## gaseous Zr(NCO)(OMe)3⁻, doublet, anion of: (isocyanato)trimethoxozirconium
ωB97X-D3(BJ) results
min Hirshfeld ρ_spin(OMe) over individual ligands: 0.03
highest net spin population on one methoxy moiety from Hirshfeld partitioning: 0.04

## gaseous Zr(iPr)(OMe)3⁻, doublet, anion of: isopropyltrimethoxozirconium
ωB97X-D3(BJ) results
remark: the ion is at best metastable
min Hirshfeld ρ_spin(OMe) over individual ligands: 0.03
highest net spin population on one methoxy moiety from Hirshfeld partitioning: 0.05

## gaseous BH(OMe)2⁺, doublet, cation of: dimethoxyborane
ωB97X-D3(BJ) results
min Hirshfeld ρ_spin(OMe) over individual ligands: 0.06
highest net spin population on one methoxy moiety from Hirshfeld partitioning: 0.90

## gaseous Ti(C5Me5)(OMe)3⁻, doublet, anion of: trimethoxo(pentamethylcyclopentadienyl)titanium
ωB97X-D3(BJ) results
min Hirshfeld ρ_spin(OMe) over individual ligands: 0.03
highest net spin population on one methoxy moiety from Hirshfeld partitioning: 0.04